When KBiO₂ (space group C2/c, No. 15) ((010) biaxial strain, ε∥ = +3%, ε⊥ = 0) is calculated with r²SCAN, the mean distance to the nearest neighbour is 2.266 Å, the shortest distance from Bi to its first shell of neighbours is 2.088 Å and the longest distance from Bi to its first shell of neighbours is 2.383 Å.